Simulation summary

At the hybrid DFT (HSE06) level, an Y-on-Al substitution neighboring a Ga-on-Al substitution (Y_Al–Ga_Al) in corundum (Al2O3) (charge +1, spin 1/2, about C1 symmetry, nucleus: Al with 6 O at 1.83 to 1.95 Å, 1.93 Å from the atom with the most spin) (remark: the isotropic part lacks core polarization) shows a principal ²⁷Al hyperfine coupling of smallest magnitude of -13.9 MHz, an intermediate-magnitude principal value of the ²⁷Al hyperfine tensor of -17.5 MHz and an aluminum-27 A-tensor principal value with the largest magnitude of -17.6 MHz.